Simulation summary

Compound & Space group & System & Theory & Remark & Result & experiment \\
\hline
TmRe & Pm-3m & - & DFT (r2SCAN) & 4f moments left out & largest atomic magnetic moment 1.01 μB; magnetisation μ$_{0M}$ 0.36 T; magnitude of the spin polarisation of the Fermi-level density of states 45 %; energy by which FM order is favored over the best competing order 13.7 meV per magnetic atom & - \\
TaCo3Si2 & P6/mmm & - & DFT (r2SCAN) & the magnetic order is undecided & magnetic moment 0.0 Bohr magnetons per atom & - \\
PbCdF$_{4}$ & I4$_{1}$/amd & - & hybrid DFT (HSE06) & - & theoretical direct band gap 5.49 eV & - \\
CuZnS4 & P21/c & - & r2SCAN+rVV10 & - & crystal density 4.29 g/cm³; energy relative to competing phases 71 meV/atom; energy of cohesion 3.38 eV/atom; electronic DOS g(E$_{F}$) 0.30 per eV per atom & - \\
AcNiF$_{7}$ & P2$_{1}$ & - & DFT (r2SCAN) & - & volume 15 Å³/atom & - \\
Fe2OBr & P4/mmm & - & r2SCAN+rVV10 & - & formation enthalpy -0.6 eV/atom & - \\
Lu2MgSe4 & C2/m & - & r2SCAN+rVV10 & - & G-modulus 35.6 GPa; elastic modulus (E) 87.4 GPa & - \\
Cs4Al3F13 & P4/mmm & - & the learned potential PET-MAD, at its own relaxed structure and not DFT's & - & volume from machine-learning force field relaxation without DFT refinement 15.97 Å³/atom; formation energy after relaxation with a machine-learned potential only -3.565 eV/atom; energy above the convex hull after relaxation with a machine-learned potential alone 42 meV/atom & - \\
RbXeF$_{5}$ & Cmc2$_{1}$ & - & DFT (r2SCAN) & - & crystal density 3.46 g/cm³; energy relative to competing phases 42 meV/atom; energy of cohesion 2.11 eV/atom & - \\
CuZnBeSe$_{3}$ & C222$_{1}$ & - & DFT (PBE) & - & magnetic moment 0.0 Bohr magnetons per atom & - \\
SrCu$_{2}$Ge$_{2}$ & P4/nmm & - & DFT (r2SCAN) & - & theoretical bandgap energy 0.0 eV & - \\
Cs2MgBr4 & P21/c & - & HSEsol & - & volume 39 Å³/atom & - \\
Hf$_{6}$Ti$_{2}$P & P-62m & ISPIN = 1 & DFT (r2SCAN) & - & formation enthalpy -0.3 eV/atom & - \\
Ba$_{2}$YBiO$_{6}$ & R-3 & - & r2SCANh & - & formation enthalpy -2.7 eV/atom & - \\
ordered Ge$_{0.25}$Si$_{0.75}$O$_{2}$ & P-4 & - & DFT (r2SCAN) & - & volume 15 Å³/atom & - \\
As$_{2}$TeSe$_{2}$ & Cm & - & HSE06+D3 & - & theoretical bandgap energy 0.6 eV & As2TeSe2 (amorphous): optical gap 1.01 eV (optical absorption edge) \\